Simulation summary

Formula & Space group & System & Method & Remark & Result \\
\hline
amorphous In-Ga-Zn oxide (In:Ga:Zn = 10:1:1) & - & O atom (bonded to 4 In; to 3 In without the defect; 3.88 Å from the defect) at an O vacancy (charge +2; the missing O was bonded to 4 In; nearest metals In at 2.3 Å, In at 2.4 Å, In at 2.4 Å, In at 2.8 Å and In at 3.4 Å) & r2SCAN & not checked against measurements; a learned potential made the glass; without the cell's charged background, about 0.2 eV higher per unit of positive charge; with the core hole its sign may differ & ΔEB(O 1s, initial state) with respect to the pristine-film O average -0.18 eV; initial-state contribution to the O 1s binding energy shift, referenced to the same atom with no defect present -0.04 eV \\
amorphous Al2O3 film surface with an areal OH density of 7.2/nm² & - & MoO2Cl2 adsorbed on a full inhibitor layer of hexafluoroacetylacetone (enol) (bound by Hhfac + OH* → C5HO2F6* + H2O; 2.7 per nm²), less one molecule per cell,, simulation cell cross-section 1.11 nm² & rev-vdW-DF2//r2SCAN+rVV10 & not checked against measurements; one patch of a glass that a learned potential made; the slab has a lower form & E_ads of the molecule (negative = bound) -0.48 eV \\
single Ca atom on freestanding graphene with a divacancy whose 4 edge carbons each bind a single H & - & where the atom settles on the sheet & r2SCAN+rVV10 & - & Bader effective charge of Ca, positive for electron loss 1.35 e; Hirshfeld magnetic moment of Ca 0.00 μ_B; net magnetic moment (spin) 0 μ_B; shortest Ca-C distance 2.36 angstrom \\
gaseous SnF(dmamp) & - & name: (1-dimethylamino-2-methyl-2-propoxo)fluorotin & ωB97M-V//ωB97X-D3(BJ) & - & hole-orbital RMS radius (vertical ionisation) 2.1 angstrom \\
H diffusion along the coincidence interface of Ru(0001) with Ti-terminated TiN(111) & - & 16:13 coincidence cell, rotation angle 13.9°, TiN strained by 0.3% and 0.3% & RPBE & the same calculation in r2SCAN missed its lab check; an idealized interface & ΔE for moving the solute from its most stable bulk Ru site to the segregation site (negative = downhill) -0.47 eV \\
reaction SiH2(NSi2H6)(g) → SiH(NSi2H6)(g) + H(g) & - & - & B2GP-PLYP-D3(BJ)//ωB97X-D3(BJ) & not checked against measurements & bond dissociation energy D_0 2.31 eV \\
amorphous CaMgSi2O6 network & - & reaction Si-O + H2O → Si-OH + H-O of one molecule with one Si-O bond, at one 1.68 Å bond picked as typical, with the attacked Si bonded to 4 O, and the leaving O to 2 Si and 1 Ca at angles of 89° and 124° to the bond, with the molecule beside it, before it reacts & r2SCAN+rVV10 & a learned potential made the glass; other bonds change too & Bader charge on Si at the site of attack 3.22 e; partial charge (Bader) on the leaving O -1.66 e; q_Bader(O of the molecule) -1.38 e; Bader charge on the transferred H atom 0.66 e \\
freestanding (100)-oriented HfO2 thin film 6 cation layers thick, cut from the ferroelectric orthorhombic Pca2_1 phase & - & polar axis: c, biaxial strain: +3%, adsorbates: none & one-shot HSE06 on r2SCAN+rVV10 orbitals and geometries & not checked against measurements & relative energy of the identically strained bulk counterpart (unstrained monoclinic P21/c bulk taken as zero) 154.3 meV per cation \\
bare copper(111) & - & reaction Hf(OiPr)4 → C12H27HfO4* + H* (by C-H scission; Hf(OiPr)4 = tetraisopropoxohafnium), lateral cell area 1.48 nm², under 10 Pa of gas & transition-state theory on rev-vdW-DF2//r2SCAN+rVV10 & this method missed its lab check on sticking probabilities; with estimated vibrations & Arrhenius activation energy for reaction from the adsorbed state (250 °C) 0.93 eV; log k (base 10, k in s⁻¹) for the surface reaction from the adsorbed state at 250 °C 2.9; log10(k_−1/s⁻¹) for the reverse step at 250 °C 9.0; log10 of the reaction probability at 250 °C -3.8 \\
free pair of neutral chromium and rubidium atoms & - & state: lowest found, energy reference: free atoms & scalar-relativistic PBE0 & not checked against measurements & interatomic potential energy U(r) at r = 0.6 Å 852.0 eV; interatomic potential energy U(r) at r = 0.7 Å 511.6 eV; interatomic potential energy U(r) at r = 0.8 Å 312.1 eV; interatomic potential energy U(r) at r = 0.9 Å 192.8 eV; interatomic potential energy U(r) at r = 1 Å 123.6 eV; interatomic potential energy U(r) at r = 1.1 Å 80.41 eV \\
gaseous Pt(tfac)2 & - & tfac: trifluoroacetylacetonato & PBE0-D3(BJ) & - & total dipole moment 0.15 D; E_HOMO -6.77 eV; calculated energy difference between the LUMO and the HOMO 4.45 eV; zero-point energy (ZPE) 478.9 kJ/mol; S° at T = 298 K 632 J/(mol K); strongest IR band position (harmonic) 1653 cm-1 \\
CTa & Fm-3m & vacancy-mediated tantalum self-diffusion, self-diffusion, X-rich limits taken at the pure elements or where vacancies form spontaneously, without other compounds of the system & r2SCAN & this method missed its lab check; diffusion in real samples may be far faster & activation energy of diffusion with equilibrium vacancies, Ta-rich 8.04 eV; activation energy of diffusion with equilibrium vacancies, C-rich 7.41 eV \\
the reaction CHCHCHC* → CHCHC* + CH* on Co/Si-terminated CoSi(100) & - & - & optB88-vdW//rev-vdW-DF2 & not checked against measurements & energy of reaction with all species adsorbed separately 0.63 eV \\
the reaction Al(N(CH3)2)3* + TiI4* → Al(N(CH3)2)3I* + TiI3* on Al-terminated Al3Ti(110) & - & - & rev-vdW-DF2 & this method missed its lab check; close to its periodic image, so may depend on the cell's size; only an estimate, as no saddle converged & transition-state energy relative to the separately adsorbed reactants 1.06 eV \\
Si(GeH3)2(OH)-H + H2O (aqueous Si-H cleavage, SiGe cluster model) & - & model with 3 extra explicit waters, reacting associatively in pure water & ωB97M-V/SMD//B3LYP-D4 & this method missed its lab check & activation free energy at 25 °C (largest rise from the reactants or any earlier minimum) 103.0 kJ/mol; log10 of the reaction rate per bond in 1/s from the Eyring equation for pure water at 25 °C -5.3 \\
a-C:H with a hydrogen content of 36 at.% (simulation cell C96H54) & - & reaction C=C + H2O → C(OH)-CH of one molecule with one C=C bond, at one 1.34 Å bond picked as typical, with the attacked C bonded to 1 H and 2 C, and the double bond's other C to 1 H and 2 C at angles of 119° and 121° to the bond, in the product & r2SCAN+rVV10 & the glass is a bond-switching model & distance from the attacked C to the double bond's other C 1.47 Å; separation between the C under attack and the incoming molecule's O 1.43 angstrom; r(O_mol···H_transferred) 2.40 angstrom; distance from the double bond's other C to the transferred H 1.09 Å \\